Simulation summary

We ran DFT-PBEsol on zinc metasilicate (R32) and found that its VRH shear modulus G is 87.25 GPa, its aggregate Young's modulus Y (VRH) is 232.5 GPa, its elastic constant C11 is 366.7 GPa, its elastic constant C12 is 219.2 GPa and its elastic constant C13 is 119.1 GPa.
When Hg₄S₂TeSe (P-4m2) is calculated with Stillinger-Weber (force field), the VRH shear modulus G is 18.25 GPa, the aggregate Young's modulus Y (VRH) is 49.27 GPa, the elastic constant C11 is 76.22 GPa, the elastic constant C12 is 38.54 GPa, the elastic constant C13 is 47.16 GPa and the elastic constant C33 is 75.62 GPa.
We ran PET-MAD-S 1.6 (machine-learned potential) on lanthanum yttrium carbide (La₃YC) (Pm-3m) and found that its VRH shear modulus G is 18.66 GPa, its aggregate Young's modulus Y (VRH) is 47.69 GPa, its elastic constant C11 is 71.33 GPa, its elastic constant C12 is 18.02 GPa, its elastic constant C44 is 14.65 GPa and its VRH Poisson's ratio is 0.278.
We ran MACE-MPA-0 (machine-learned potential) on Ti₆GaPb intermetallic (Pm-3) and found that its VRH shear modulus G is 40.49 GPa, its aggregate Young's modulus Y (VRH) is 107.6 GPa, its elastic constant C11 is 167.3 GPa, its elastic constant C12 is 73.48 GPa, its elastic constant C44 is 36.70 GPa and its VRH Poisson's ratio is 0.329.
We ran PET-MAD-S 1.6 (machine-learned potential) on ruthenium diselenide (Pnnm) and found that its VRH shear modulus G is 91.04 GPa and its aggregate Young's modulus Y (VRH) is 223.2 GPa.
We ran PET-OMat-S (machine-learned potential) on PtInSn intermetallic (P4/mmm) and found that its VRH shear modulus G is 21.66 GPa, its aggregate Young's modulus Y (VRH) is 60.07 GPa, its largest normal-mode wavenumber at the simulation cell's Brillouin-zone center is 157.0 cm^-1, its ΔE vs. Pmmn order is 6.059 meV/atom, its VRH Poisson's ratio is 0.386 and its longitudinal wave velocity of the polycrystalline aggregate is 3.362 km s⁻¹.
When Cd₇Se₂Te₅ (R3m) is calculated with Stillinger-Weber (force field), the VRH shear modulus G is 22.29 GPa, the aggregate Young's modulus Y (VRH) is 57.49 GPa, the elastic constant C11 is 77.45 GPa, the elastic constant C12 is 30.96 GPa, the elastic constant C13 is 28.03 GPa and the elastic constant C33 is 80.66 GPa.
We ran PET-OMAD-S (machine-learned potential) on PbSnSSe (R3m) and found that its VRH shear modulus G is 24.67 GPa, its aggregate Young's modulus Y (VRH) is 64.00 GPa, its elastic constant C11 is 85.18 GPa, its elastic constant C12 is 29.99 GPa, its elastic constant C13 is 43.86 GPa and its elastic constant C33 is 67.30 GPa.